[rev-vdW-DF2] adsorbate-free Ni(111) surface, ordered monolayer of the carboxylic acid C12H24O3 (R-COOH → RCOO* + ½ H2, R = 11-hydroxyundecyl), molecules packed at 5.5 per nm², 2 to a cell (remark: not checked against measurements): ΔE_rxn per molecule (vs uncoated surface + gas, negative if favourable) = -1.76 eV, grafting energy per unit area from the vapour onto the ungrafted surface (negative = favourable) = -9.7 eV/nm², bare-surface work function Φ0 = 5.37 eV
[optB88-vdW on rev-vdW-DF2 geometries] clean (-111) surface of monoclinic ZrO2, ordered monolayer of the phosphonic acid C11H25O4P (R-PO(OH)2 → RPO3H* + H*, R = 11-hydroxyundecyl, H* on a surface anion), molecules packed at 2.25 per nm², 1 to a cell (remark: not checked against measurements; protons moved, so the layer isn't quite the equation's product): ΔE_rxn per molecule (vs uncoated surface + gas, negative if favourable) = -4.60 eV